Calculations on the first intermediate in the aqueous cleavage of the Si-Si bond of SiH2(OH)-Si(SiH3)(GeH3)2 (a cluster model of SiGe) by F⁻ (3 further explicit waters, etchant at 1 mol/L, associative path; at this point: adduct) with ωB97M-V/SMD//B3LYP-D4 yield a Wiberg index of the scissile Si–Si bond to the leaving group of 0.89, an IAO net charge q(Si) of the central atom of 0.96 e, a leaving Si atom charge (IAO) of -0.15 e and a Wiberg bond index of the newly formed Si–F bond of 0.37.
With rev-vdW-DF2//r²SCAN+rVV10, we obtain for the reaction SiH4(g) → SiH3* + H* (dissociative adsorption) at the two atoms of one dimer (bare Ge and bare Ge) on clean Si(001) 2×1 (2.36 nm² cell) (remark: not checked against measurements) an adsorption energy before reaction (negative if bound) of -0.36 eV and a product energy referenced to the separated reactants of -1.31 eV.
Calculations on interstitial B in NbSi₂ [No. 180] with DFT-PBEsol (remark: not checked against measurements) yield a formation energy above that of the most favorable B site, at the Nb-rich extreme where the formation energy of a native defect falls to zero of 0.60 eV, a formation energy above that of the most favorable B site, at the Si-rich extreme where the formation energy of a native defect falls to zero of 0.00 eV and a formation energy relative to the most stable B site, at the midpoint of the chemical potential range of 0.00 eV.
Calculations on a freestanding (100) thin film (t = 0.76 nm) of Rh [No. 225] (4 atomic layers, with 6.9 F atoms/nm² adsorbed in an ordered layer on the top face) with PBEsol on rescaled r²SCAN geometries (remark: functionals differ widely on its moments) yield a maximum atomic magnetic moment of 0.00 Bohr magnetons.
Calculations on a 5-layer stack of WSe2 in AbA BcB CaC BcB AbA stacking (sites lettered from the bottom, anions in capitals) with r²SCAN+rVV10 (remark: not checked against measurements) yield a mean on-site electrostatic potential of layer 5 with respect to that of layer 4 (layers labeled from the bottom) of 40.0 mV and an areal density of electrons transferred upward from layer 4 to layer 5 of -1.34 ×10¹² cm⁻².
With r²SCAN+rVV10, we obtain for Hf₀.₅Zr₀.₅O₂:Ta,N (P21/c monoclinic) with 3.12% cation-site Ta and 1.56% anion-site N (stress-free, one quasi-random Zr16Hf15TaO63N cell) (remark: not checked against measurements) a shortest cell edge in the pseudocubic setting of 5.108 Å, an intermediate pseudocubic lattice parameter of 5.199 Å and a longest cell edge in the pseudocubic setting of 5.282 Å.
Calculations on an isolated neutral Ar–Y atom pair (lowest electronic state found, relative to the separate atoms) with scalar-relativistic ωB97M-V (remark: not checked against measurements) yield an interaction potential at an internuclear distance of 0.25 Å of 7693.3 eV, an interaction potential at an internuclear distance of 0.3 Å of 5045.1 eV, an interaction potential at an internuclear distance of 0.35 Å of 3513.3 eV, an interaction potential at an internuclear distance of 0.4 Å of 2512.9 eV, an interaction potential at an internuclear distance of 0.45 Å of 1786.5 eV and an interaction potential at an internuclear distance of 0.5 Å of 1303.9 eV.
Calculations on the gas-phase dissociation SiF3(OMe) → SiF3 + OCH3 with r²SCAN-D4//ωB97X-D3(BJ) (remark: not checked against measurements) yield a dissociation energy at 0 K of 5.04 eV.
With r²SCAN + Boltzmann transport with a constant relaxation time, we obtain for Ta₆Zn₇ [No. 166] (r2SCAN structure) (remark: this method missed its lab check on Hall coefficients for a constant mean free path) an initial slope dρ_H/dB of the ordinary Hall resistivity for B ∥ a at 295 K (negative if electron-like) of 6.11 ×10⁻¹⁰ m³/C, a low-field ordinary Hall coefficient RH at 295 K for B ∥ c of -19.3 ×10⁻¹⁰ m³/C and an orientationally averaged weak-field ordinary Hall coefficient at 295 K of -2.35 ×10⁻¹⁰ m³/C.
With LAK ΔSCF on r²SCAN geometries, we obtain for amorphous Ga2O3 (defect-free, quenched sample 4) (remark: such values missed their lab check; a learned potential made the glass) a change in mean [BE(O 1s) − BE(Ga 2p)] vs. crystalline β-Ga₂O₃ of -0.14 eV.
Calculations on a Sn atom occupying a Hf lattice site in 1T-HfS₂ with r²SCAN+rVV10 with HSE06 band edges yield a highest stable charge state of 0.00 e.
Calculations on the polar Pca2₁ phase of ZrO₂ doped with N on 3.12% of anion sites and compensated by vacancies on 1.56% of O sites ((111) film at +2% biaxial strain, Zr32O61N2 cell, single domain, axis 1 the long one and 3 along the polarization as counted from fluorite) with DFT (r2SCAN) (remark: not checked against measurements) yield a second-order elastic constant C11 of 278 GPa, a second-order elastic constant C22 of 365 GPa, a second-order elastic constant C33 of 375 GPa, a second-order elastic constant C23 of 116 GPa, a second-order elastic constant C13 of 75 GPa and a second-order elastic constant C12 of 97 GPa.
Calculations on InP [F-43m] (in shear on (111) along [1-10], other stresses relaxed) with RPBE (remark: the same calculation in r2SCAN missed its lab check) yield a τ_ideal (true shear stress, first peak) of 4.99 GPa.
Calculations on an O atom (bonded to 1 Ga and 3 Zn; 2.60 Å from the defect) at an O vacancy (charge +2; the missing O was bonded to 1 Ga and 3 Zn; nearest metals Ga at 2.1 Å, Zn at 2.2 Å, Zn at 2.4 Å, Zn at 3.1 Å and Zn at 3.1 Å) in a-GaZnO (Ga:Zn = 1:2) with DFT (r2SCAN) (remark: not checked against measurements; a learned potential made the glass; without the cell's charged background, about 0.2 eV higher per unit of positive charge; with the core hole its sign may differ) yield an O 1s binding energy shift in the initial-state approximation, relative to the O mean in the pristine film of 0.65 eV and an initial-state contribution to the O 1s binding energy shift, referenced to the same atom with no defect present of 0.48 eV.
Calculations on orthorhombic ZrO₂ (space group Pbca, antipolar) (clamped to the polar phase's (001) plane at -3% biaxial strain, in its own lowest orientation) with DFT-PBEsol (remark: not checked against measurements) yield a shortest cell edge in the pseudocubic setting of 4.899 Å, an intermediate pseudocubic lattice parameter of 5.099 Å and a longest cell edge in the pseudocubic setting of 5.292 Å.
Calculations on the reaction Hacac → acac* + H* (by O-H scission; Hacac = acetylacetone (enol)) on amorphous TiO₂ with 4.1 OH/nm² (1.46 nm² cell, gas at 10 Pa) with transition-state theory on HSE06-D3(BJ)//r²SCAN+rVV10 (remark: r2SCAN+rVV10 missed its lab check on sticking probabilities; no saddle was found; one patch of a glass that a learned potential made; the product can fall back, so it assumes a further step that takes 1 s) yield a log10(net TOF / s⁻¹) at 150 °C, without competing reactions of -0.5, a log10(net TOF / s⁻¹) at 250 °C, without competing reactions of -3.2, a log10(net TOF / s⁻¹) at 350 °C, without competing reactions of -5.0 and a log10(net TOF / s⁻¹) at 450 °C, without competing reactions of -6.3.
With B2GP-PLYP-D3(BJ)//ωB97X-D3(BJ), we obtain for dissociative ionization of gaseous GeH₂(OH₂) into GeH(OH₂) + H⁺ + 2 e⁻ by electron impact (remark: not checked against measurements) a thermodynamic threshold energy at 0 K of 16.49 eV.
Calculations on an O atom (bonded to 1 In and 2 Ga; 2.68 Å from the defect) at an O vacancy (charge 0; the missing O was bonded to 3 In and 1 Ga; nearest metals In at 1.4 Å, Ga at 2.1 Å, In at 2.3 Å, In at 2.6 Å and Zn at 3.3 Å) in amorphous In-Ga-Zn oxide (In:Ga:Zn = 3:2:1) with HSE06 on r²SCAN geometries (remark: such values missed their lab check; a learned potential made the glass; it may ionize in a larger cell; the sign means little, as η is near 1) yield a C_Q(¹⁷O) of -5.30 MHz.
With ωB97M-V//ωB97X-D3(BJ), we obtain for gaseous ZnCl2(NMe3) (name: dichloro(trimethylamine)zinc) a proportion of Cl 3p character in the vertically ionised molecular orbital of 44 %, a proportion of N 2p character in the vertically ionised molecular orbital of 33 %, a proportion of H 1s character in the vertically ionised molecular orbital of 9 %, a proportion of Zn 3d character in the vertically ionised molecular orbital of 6 %, a proportion of C 2p character in the vertically ionised molecular orbital of 4 % and an RMS radius of the orbital vacated by vertical ionization of 2.4 Å.
Calculations on a substitutional Rh impurity in c-Si with DD-RSH-CAM yield a d_min(Rh–Si), q = -1 of 2.25 Å and an off-center distance of the Rh dopant, charge state -1 of 0.30 Å.
With transition-state theory on r²SCAN+rVV10, we obtain for the reaction Mo(CO)6 → Mo(CO)5* + CO* at a full inhibitor layer of trimethoxy(propyl)silane (bound by Si(nPr)(OMe)3 → SiC5H13O2* + CH2O* + ½ H2; 2.0 per nm²) on bare tungsten(110) (1.48 nm² cell, gas at 10 Pa) (remark: not checked against measurements; a higher saddle may lie on the way; the inhibitors move aside, over an unknown barrier; with estimated vibrations) a log10 of the site-normalised forward rate (s⁻¹) at 250 °C, reverse step neglected of 4.2.
With transition-state theory on r²SCAN+rVV10, we obtain for the reaction O-H* + RuO4 → O-RuO3(OH)* at a full inhibitor layer of pivalic acid (bound by tBuCOOH + OH* → C5H9O2* + H2O; 2.8 per nm²) on amorphous SiO₂ with 4.1 OH/nm² (1.45 nm² cell, gas at 10 Pa) (remark: not checked against measurements; one patch of a glass that a learned potential made; the product can fall back, so it assumes a further step that takes 1 s; the slab has a lower form; with estimated vibrations) a log10(net TOF / s⁻¹) at 150 °C, without competing reactions of -21.2, a log10(net TOF / s⁻¹) at 250 °C, without competing reactions of -19.4 and a log10(net TOF / s⁻¹) at 350 °C, without competing reactions of -18.2.
With ωB97M-V/SMD//B3LYP-D4 with no outer waters and a literature proton hydration energy, we obtain for the aqueous half-reaction [Ru(C2H3O2)(H2O)5]²⁺ + e⁻ ⇌ [Ru(C2H3O2)(H2O)5]⁺ (ligand, in any protonation state: acetate) (remark: this method missed its lab check; the method's mean absolute error on like measurements is 0.49 V) a standard reduction potential on the SHE scale of 0.65 V.
Calculations on SnTaS2 [P63/mmc] (r2SCAN structure) with hybrid DFT (HSE06) yield a ρ₀λ product along a (constant mean free path approximation) of 19.9 ×10⁻¹⁶ Ω m², a c-axis ρ₀λ figure of merit in the constant-mean-free-path approximation of 68.6 ×10⁻¹⁶ Ω m² and a product of bulk resistivity and electron mean free path ρ0λ (constant λ, conductivity averaged over directions) of 26.0 ×10⁻¹⁶ Ω m².
Calculations on a Zn atom (bonded to 5 O; to 4 O without the defect; 3.49 Å from the defect) at an O vacancy holding two H (charge 0; as two H on metals; the missing O was bonded to 4 Zn; nearest metals Zn at 1.9 Å, Zn at 2.0 Å, Zn at 2.1 Å, Zn at 2.1 Å and Zn at 3.7 Å) in amorphous indium gallium zinc oxide with an atomic ratio of In:Ga:Zn = 1:1:4 with DFT (r2SCAN) (remark: not checked against measurements; a learned potential made the glass; includes a lasting rearrangement of the glass; with the core hole its sign may differ) yield a Zn 1s binding energy shift in the initial-state approximation, relative to the Zn mean in the pristine film of -0.06 eV and an initial-state contribution to the Zn 1s binding energy shift, referenced to the same atom with no defect present of -0.37 eV.
With r²SCAN + T-matrix and Boltzmann transport, we obtain for a substitutional Ca impurity in diamond-cubic Ge (charge -2, Ca relaxed off the site, like an interstitial beside a vacancy, no free-carrier scattering, 1e20 defects/cm³) (remark: this method missed its lab check on dopants that give free carriers) a reduction in lattice thermal conductivity at 300 K of 60 % and an additional thermal resistivity at 300 K of 24 m K/kW.
Calculations on the reaction Ru(EtCp)2 → C14H17Ru* + H* (by C-H scission; Ru(EtCp)2 = bis(ethylcyclopentadienyl)ruthenium) at a full inhibitor layer of butylamine (bound by BuNH2 → C4H10N* + ½ H2; 6.1 per nm²), less one molecule per cell, on bare copper(111) (1.48 nm² cell, gas at 10 Pa) with transition-state theory on rev-vdW-DF2//r²SCAN+rVV10 (remark: not checked against measurements; an unconfirmed saddle; with estimated vibrations) yield an Arrhenius activation energy referenced to the adsorbed state at 250 °C of 2.25 eV, a base-10 logarithm of the unimolecular rate constant from the adsorbed state in s⁻¹ at 250 °C of -7.8, a base-10 logarithm of the reverse rate coefficient in s⁻¹ at 250 °C of 10.0 and a log10 of the reaction probability per surface collision at 250 °C of -20.7.
With B2GP-PLYP-D3(BJ)//ωB97X-D3(BJ), we obtain for the gas-phase dissociative electron attachment e⁻ + Hf(NEtMe)4 → Hf(NEtMe)3⁻ + NEtMe (remark: not checked against measurements) a thermodynamic threshold energy at 0 K of 4.07 eV.
With HSE06 on r²SCAN+rVV10 geometries, we obtain for Si-doped monoclinic ZrO₂ (P21/c) with 3.12% of cation sites doped and uncompensated O vacancies on 3.12% of O sites (stress-free, one quasi-random Zr31SiO62 cell) (remark: not checked against measurements) a highest occupied electronic level measured from that of the polar Pca2_1 structure, with energies lined up at the anions of -0.01 eV and a conduction band minimum relative to that of the polar Pca21 phase (aligned at the anions) of -0.39 eV.
With LDA on r²SCAN geometries, we obtain for 1/3[11̄00](0001) slip in InN [No. 186] (in the glide set, under 2% tensile biaxial strain in the plane) (remark: not checked against measurements) a γus (normal relaxation only) of 1382 mJ/m² and a generalized stacking fault energy (GSFE) at the end of the slip path, relaxed only normal to the fault plane of 93.6 mJ/m².
Calculations on diffusion of the interstitial O along the Σ5 (310)[001] symmetric tilt grain boundary in CsCl-type NiAl with DFT-PBEsol (remark: not checked against measurements) yield a ΔEm ([001]) of 0.85 eV, a ΔEm ([13̄0]) of 1.70 eV, a minimum migration barrier over directions, relative to the bulk value of 0.69 eV and a migration barrier in the easiest direction minus the bulk's, plus the segregation energy of -1.19 eV.
Calculations on vacancy-mediated Ru diffusion in Nb₂N [No. 162] (on Nb's site, paired with a vacancy of Nb) with DFT (r2SCAN) (remark: not checked against measurements; a structure wasn't relaxed in its final electronic state) yield a vacancy–solute binding energy, positive for attraction of 0.53 eV.